r²SCAN+rVV10 predicts that cubic copper(I) bromide (110)/cubic barium stannate (110) has a work of separation W_sep of 0.895 J m⁻², a smallest cross-interface atomic separation of 1.91 Å and a potential step due to the interface dipole of 0.310 eV.
r²SCAN+rVV10 predicts that Pm-3n Cr3Si(100) on Fm-3m Au(100), fit 4 has a work of separation W_sep of 3.18 J m⁻², a smallest cross-interface atomic separation of 2.55 Å and a contact potential difference Φ(Cr3Si) − Φ(Au) of -1.10 eV.
a dielectric-dependent hybrid + spin-orbit coupling predicts that a β-(AlxGa1−x)2O3 (x = 0.25)/β-Al0.25In0.25Ga1.5O3 heterostructure, pseudomorphic on β-Ga2O3(−201) has a conduction band lineup (β-Al0.25In0.25Ga1.5O3 measured from β-Al0.5Ga1.5O3) of -0.257 eV, a calculated band gap E_g of β-Al0.5Ga1.5O3 of 5.41 eV and a calculated band gap E_g of β-Al0.25In0.25Ga1.5O3 of 5.05 eV.
r²SCAN+rVV10 with HSE06 band edges predicts that a cubic strontium manganite (111)/orthorhombic platinum tetrafluoride (100) junction, fit 2 has a valence band lineup (SrMnO3 measured from PtF4) of 0.490 eV and a conduction band lineup (SrMnO3 measured from PtF4) of -0.862 eV.
r²SCAN+rVV10 predicts that Pmmn Cu3Sn(100) on R-3c InBO3(10-11) has a smallest cross-interface atomic separation of 2.01 Å and a potential step due to the interface dipole of 0.0797 eV.
r²SCAN+rVV10 predicts that tetragonal tungsten disilicide (110)/tetragonal Zr2Ni(110), fit 2 has a work of separation W_sep of 4.07 J m⁻², a smallest cross-interface atomic separation of 2.72 Å and a contact potential difference Φ(WSi2) − Φ(Zr2Ni) of 0.832 eV.
r²SCAN+rVV10 predicts that hexagonal Ta2AlC(0001)/hexagonal manganese telluride (10-12), fit 2 (remark: this method failed a lab check: work of separation) has a work of separation W_sep of 2.58 J m⁻².
r²SCAN+rVV10 with HSE06 band edges predicts that a monoclinic Al2Ge2O7(110)/tetragonal copper gallium sulfide (103) junction, fit 2 has a valence band lineup (Al2Ge2O7 measured from CuGaS2) of -2.40 eV and a conduction band lineup (Al2Ge2O7 measured from CuGaS2) of 1.07 eV.